Computed values

compound; space group; case; functional; remark; result
amorphous phase of In-Ga-Zn-O with 1:1:2 cation stoichiometry; -; "O atom (bonded to 1 In, 1 Ga and 1 Zn; 2.28 Å from the defect) at interstitial H (charge -1; as a hydroxyl; nearest metals Zn at 2.5 Å, In at 2.6 Å, Zn at 2.6 Å, Zn at 2.9 Å and Zn at 3.0 Å)"; LAK on r²SCAN geometries; "such values missed their lab check; a learned potential made the glass; it may ionize in a larger cell; metals trap two of the electrons, and in HSE06 such forms are almost never as stable as charge +1; includes a lasting rearrangement of the glass"; ¹⁷O quadrupolar coupling constant C_Q 4.73 MHz
the aqueous equilibrium [Co(H2O)6]²⁺ + C2F3O2⁻ ⇌ [Co(C2F3O2)(H2O)5]⁺ + H2O; -; ligand, in any protonation state: trifluoroacetate; r²SCAN-D4/SMD//B3LYP-D4 with no outer waters; "the same calculation in ωB97M-V/SMD missed its lab check; the method's mean absolute error on like measurements is 8.8 log units"; common logarithm of the equilibrium binding constant at 25 °C 3.0
SiMe3(NMe2) adsorbed on α-cristobalite SiO2(101) with 4.9 F per nm²; -; molecular adsorption, coverage 0.61 nm⁻²; RPA+rSE@PBEsol//r²SCAN+rVV10; not checked against measurements; adsorption energy, negative when adsorption is favourable -0.61 eV
neutral loss of MoBr4 from rearranged gaseous MoOBr4⁺ yielding O⁺; -; -; ωB97M-V//ωB97X-D3(BJ); not checked against measurements; E_diss at 0 K 8.83 eV
N on O's site in amorphous In-Ga oxide (In:Ga = 1:1); -; -; DFT (r2SCAN); "a learned potential made the glass; not checked against measurements, and a related check on crystals missed; a single hole may be bound too weakly"; standard deviation over sites of the effective correlation energy U 0.56 eV
amorphous In-Zn oxide (In:Zn = 1:3); -; "Zn atom (bonded to 4 O; 2.73 Å from the defect) at interstitial H (charge +1; as a hydroxyl; nearest metals Zn at 2.3 Å, Zn at 2.3 Å, Zn at 2.5 Å, Zn at 2.5 Å and In at 2.6 Å)"; DFT (r2SCAN); "such values missed their lab check; a learned potential made the glass; the sign means little, as η is near 1"; "nuclear quadrupole coupling constant C_Q of ⁶⁷Zn -10.9 MHz; η_Q 0.91"
an adlayer of atomic Ni on Si-terminated NiSi2(111); -; 1.15 nm² cell; optB88-vdW//rev-vdW-DF2; "not checked against measurements; the surface itself rearranges; lies above a mixture of thinner and denser layers in rev-vdW-DF2"; "E_f per adsorbate at 7.8 nm⁻² (average, referenced to bulk Ni) -0.23 eV; E_f per adsorbate at 10.4 nm⁻² (average, referenced to bulk Ni) -0.28 eV"
gas-phase dissociative electron attachment e⁻ + HfH(NMe2) → HfH + NMe2⁻; -; -; CCSD(T)//ωB97X-D3(BJ); "not checked against measurements; the spin-orbit correction may lower a closed shell slightly too much"; minimum energy thermochemically required for the reaction at 0 K 3.66 eV
H interstitial in amorphous Ga-Zn-O (Ga:Zn = 1:5); -; averaged over sites; HSE06 (relaxed in HSE06); "a learned potential made the glass; not checked against measurements; the RPA puts such levels lower in energy"; depth of the (+1/-1) level below the conduction band edge with only the hydride included in charge state -1 -0.50 eV
gas-phase dissociation HfCl4(NMe3) → HfCl4 + NMe3; -; -; r²SCAN-D4//ωB97X-D3(BJ); not checked against measurements; energy required to break the bond at T = 0 K 0.99 eV
Al3 Cu2; P-3m1, no. 164; -; r²SCAN+rVV10//rev-vdW-DF2; not checked against measurements; "harmonic ΔG of formation at 200 °C -0.183 eV per atom; harmonic ΔG of formation at 300 °C -0.183 eV per atom; harmonic ΔG of formation at 400 °C -0.182 eV per atom"
reaction cyclo[C(CH2CH3)CH2CH2CHCH]* → EtCpH* + H* on Si-terminated IrSi(011) (axes b < a < c); -; EtCpH: 1-ethylcyclopentadiene; harmonic transition-state theory on r²SCAN+rVV10//rev-vdW-DF2; the same calculation in rev-vdW-DF2 missed its lab check on barriers; "lg(k_fwd/s⁻¹) at 200 °C 3.3; lg(k_fwd/s⁻¹) at 300 °C 5.0; lg(k_fwd/s⁻¹) at 400 °C 6.2; log10 of the reverse rate constant in s⁻¹ at 300 °C, per site at unit coverages 3.0"